First-principles data

| compound | system | theory | remark | result |
|---|---|---|---|---|
| InGaZnO4 (amorphous) | H atom (neighbours Zn at 1.63 Å (which has 3 O), Zn at 1.74 Å (3 O); nearest O at 2.91 and 2.92 Å; H at 2.21 Å) at an O vacancy holding two H (charge +1; as two H on metals; the missing O was bonded to 1 Ga and 3 Zn; nearest metals Zn at 1.8 Å, Zn at 1.9 Å, Zn at 2.6 Å, Ga at 3.1 Å and In at 3.4 Å) | LAK on r²SCAN geometries | a learned potential made the glass; the structure isn't a minimum in HSE06; this form is never the stable one in HSE06 | site-projected s spin magnetisation (PAW sphere) 0.027 electrons |
| α-cristobalite SiO2(101) with 4.9 single silanols per nm² | reaction O-Mg(C5H5)* + H2O + H2O → O-Mg(OH)* + CpH + H2O (co-reactant's ligand exchange; following O-H* + MgCp2 → O-Mg(C5H5)* + CpH; the grafted Mg is bonded to one O and one OH of the surface), 1.63 nm² cell | HSE06-D3(BJ)//r²SCAN+rVV10 | not checked against measurements | adsorption energy of both molecules together, before reaction, negative if bound -1.90 eV; overall reaction energy, from separated reactants to separated products -0.03 eV; E_rxn with the gaseous product still adsorbed, relative to the separated reactants -1.60 eV; desorption energy E_des of both volatile products 1.57 eV |